Computed values

We ran GAM on Si substituting for In (next to 4 As) in In4AlN2As3 (Cm) (1 in 12) and found that its ΔE_sub is -0.49 eV.